r2SCAN gives tetragonal CdGa2GeAs4 [I-42m] a V/N of 24.0 Å³/atom. vdW-DF-cx predicts that hexagonal potassium iridium sulfide KIrS2 [P6_3/mmc] has a V/N of 19.7 Å³/atom. PET-OMat-S (machine-learned potential) gives trigonal InGaPSb [P3m1] (-2% biaxial strain in the (0001) plane) a V/N of 27.7 Å³/atom. LDA predicts that monoclinic intermetallic La2AuCu [Pm] has a V/N of 24.6 Å³/atom. r2SCAN predicts that monoclinic Cs2WO2F4 [C2/m] has a V/N of 19.1 Å³/atom. LDA gives tetragonal lanthanum titanium zinc germanide LaTiZnGe2 [I-4m2] a V/N of 19.2 Å³/atom. HSE06 predicts that tetragonal intermetallic Au2AgZn [P4/mmm] has a V/N of 16.7 Å³/atom. rigid-ion Morse (force field) predicts that monoclinic zirconium titanium oxide ZrTi2O6 [Cm] (at 5 GPa) (remark: doubtful) has a V/N of 11.5 Å³/atom.